DFT results

1. clean W(110) surface, reaction Hf(NMe2)4 → C8H23HfN4* + H* (by C-H scission; Hf(NMe2)4 = tetrakis(dimethylamido)hafnium) at a full inhibitor layer of ethanethiol (bound by EtSH → C2H5S* + ½ H2; 6.1 per nm²), less one molecule per cell,, 1.48 nm² cell: r2SCAN+rVV10 (remark: the inhibitors move aside, over an unknown barrier) net Bader charge of the reacting W atom at the TS 0.26 e, net Bader charge of the reacting C atom at the TS 0.23 e, net Bader charge of the reacting H atom at the TS -0.21 e